Calculated properties

At the DFT-r2SCAN level, an O atom (bonded to 2 Ga and 2 Zn; 4.00 Å from the defect) at an O vacancy holding one H (charge -1; as H on metal; the missing O was bonded to 2 In, 1 Ga and 1 Zn; nearest metals Zn at 1.6 Å, Ga at 2.2 Å, In at 2.4 Å, Ga at 3.1 Å and In at 3.3 Å) in InGaZnO4 with an amorphous structure (remark: not checked against measurements; a learned potential made the glass; metals trap two of the electrons, and in HSE06 such forms are almost never as stable as charge +1; without the cell's charged background, about 0.2 eV higher per unit of positive charge; with the core hole its sign may differ) shows an initial-state contribution to the O 1s binding energy shift from the average over O atoms in the defect-free film of -0.13 eV and a change in the atom's initial-state O 1s binding energy on introducing the defect of 0.15 eV.